r²SCAN gives nitrogen at the oxygen position (4-fold site) in BaCO3 (barium carbonate) (space group Imm2, #44) (1-in-18 replacement) a net magnetic moment of the simulation cell (spin only) of 1 Bohr magnetons and a maximum atom-resolved spin moment of 0.583 Bohr magnetons.